Q: What does DFT (r2SCAN) give for Ga at the coincidence interface of Cu(111) with Ta-terminated WC-type TaN(0001) (most stable site, one solute atom per 0.66 nm², matched at 4:3 surface cells, rotated by 30°, TaN strained by -0.6% and -0.6%) (remark: an idealized interface, with no sites tried inside the TaN)?
A: The shortest Ga-Cu distance from the solute is 2.37 Å, the shortest Ga-Ta distance from the solute is 2.84 Å, the Bader charge of the Ga solute is -0.01 e and the Voronoi volume of the Ga solute is 12.5 Å³.